| formula | space group | system | functional | remark | activation energy for Ru-vacancy-mediated diffusion at equilibrium under Ru-rich conditions, referenced to the most stable site [eV] | Q (V_Al mechanism, equilibrium, Ru-rich, from the most stable site) [eV] | Q (V_Ru mechanism, equilibrium, Al-rich, from the most stable site) [eV] | activation energy for Al-vacancy-mediated diffusion at equilibrium under Al-rich conditions, referenced to the most stable site [eV] |
|---|---|---|---|---|---|---|---|---|
| ruthenium aluminide | #221 | Re dissolved, chemical-potential range limited by precipitation of the pure elements or by vacancies forming spontaneously, without other compounds as competing phases | optB86b-vdW on r2SCAN geometries | the same calculation in r2SCAN missed its lab check; this route is in doubt | 5.25 | 6.78 | 2.54 | 9.10 |